Calculated properties

gaseous MnCp(OH)⁺, quintet, cation of: (cyclopentadienyl)(hydroxo)manganese
functional: ωB97X-D3(BJ)
ZPVE: 2.625 eV

beta-trisilicon tetranitride, Al–H complex (Al_Si–H_i), most stable geometry for each charge state
functional: HSE06
remark: the pair may not be bound; not checked against measurements
lowest of the three principal elastic dipole components, charge -2, Fermi level pinned to the VBM (positive = lattice dilation): 11.1 eV
intermediate principal value of the elastic dipole tensor (positive = expansive) for charge state -2, Fermi level at the VBM: 12.7 eV
highest elastic dipole principal value for the defect with charge -2, Fermi level at the top of the valence band (expansion positive): 19.2 eV

the reaction SiH2F2* → SiH2F* + F* on Ir(211)
functional: rev-vdW-DF2
remark: this method missed its lab check; it probably has a faster way to split
reaction barrier measured from the adsorbed reactant: 0.65 eV
transition-state energy referenced to the vapour-phase reactant: 0.34 eV

free-standing pristine monolayer 1H-WSe2, at 6% biaxial tension
functional: r2SCAN+rVV10
highest occupied molecular orbital (HOMO) energy with respect to vacuum: -5.33 eV
lowest unoccupied molecular orbital (LUMO) energy with respect to vacuum: -4.56 eV

loss of the N(CH3)2 ligand from adsorbed Al(N(CH3)2)(Cp) to form surface-bound Al(Cp) and N(CH3)2 species on Al/Co-terminated CoAl(110)
functional: optB88-vdW//rev-vdW-DF2
remark: this method puts whole depositions too far uphill
reaction energy E_rxn, non-interacting separate adsorbates: 0.22 eV

HfO2:Zr in the polar orthorhombic phase at 50% cation substitution, the dopants filling adjacent (010) cation planes in turn, Hf16Zr16O64 periodic cell, no epitaxial constraint, relaxed lattice
functional: HSE06
remark: not checked against measurements
Hill average of the bulk modulus, KH: 216 GPa
shear modulus (Voigt–Reuss–Hill average): 115 GPa

TiO2 in the rutile structure with Mg on 1 of the Ti sites and 1 O site left vacant in 8 formula units, epitaxial (001) film at a biaxial strain of -2%, most stable of the arrangements tested, Cm phase, in the ideal rutile frame with a ≤ b
functional: r2SCAN+rVV10
remark: not checked against measurements
a-axis lattice constant: 4.507 angstrom
b-axis length: 4.507 angstrom
length of lattice vector c: 3.024 angstrom
cell volume divided by the number of formula units: 30.71 Å^3
maximum absolute deviation of the lattice angles α, β, γ from 90°: 1.5 deg

elementary step CH3C(CH2)OH* → CH3C(CH)OH* + H* at the Al/Rh-terminated (110) surface of RhAl
functional: r2SCAN+rVV10//rev-vdW-DF2
remark: not checked against measurements
reaction energy E_rxn, non-interacting separate adsorbates: -0.13 eV

clean W(110), reaction Hf(NEtMe)4 → Hf(NEtMe)3* + NEtMe* (Hf(NEtMe)4 = tetrakis(ethylmethylamido)hafnium) at a full inhibitor layer of acetic acid (bound by AcOH → C2H3O2* + ½ H2; 7.4 per nm²), 1.48 nm² surface unit cell, gas-phase pressure of 10 Pa
functional: transition-state theory on optB88-vdW//r2SCAN+rVV10
remark: not checked against measurements; a surface atom is drawn up, over an unknown barrier; from a constrained structure, not a true saddle; the inhibitors move aside, over an unknown barrier; with estimated vibrations
lg(k/s⁻¹) for the reaction starting from the adsorbed state, 250 °C: -58.4

methylated amorphous SiO2 (a model of SiOCH), with 2.8 Si-CH3 and 1.4 OH per nm², carrying the product of O-H* + Mo(NtBu)2(NMe2)2 → O-Mo(NtBu)2(NMe2)* + HNMe2, reaction Mo(NtBu)2(NMe2)* + H2 → MoH(NtBu)(NHtBu)(NMe2)*, 1.45 nm² surface unit cell
functional: r2SCAN+rVV10
remark: one patch of a glass that a learned potential made; the reference surface relaxed to a lower form; the slab may have a lower form
H–N separation at the saddle point for the bond that forms: 1.30 angstrom
Mo–H separation at the saddle point for the bond that forms: 1.85 angstrom
H-H distance at the transition state, for a bond that the reaction breaks: 1.11 angstrom
lower bound on the imaginary frequency along the reaction coordinate at the transition state: 1218 cm^-1

S⁻ production by DEA to gas-phase MoSF2 with MoF2 as the neutral fragment
functional: PBE0-D3(BJ)//ωB97X-D3(BJ)
remark: not checked against measurements
thermochemical onset at 0 K: 2.51 eV

pair of neutral N and Au atoms in vacuum, most stable electronic state found within the spin-unrestricted approach
functional: scalar-relativistic r2SCAN
number of spin-up minus spin-down electrons with the atoms 1.1 Å apart: 2
number of spin-up minus spin-down electrons with the atoms 1.2 Å apart: 2
number of spin-up minus spin-down electrons with the atoms 1.3 Å apart: 2
number of spin-up minus spin-down electrons with the atoms 1.4 Å apart: 2
number of spin-up minus spin-down electrons with the atoms 1.5 Å apart: 2
number of spin-up minus spin-down electrons with the atoms 1.6 Å apart: 2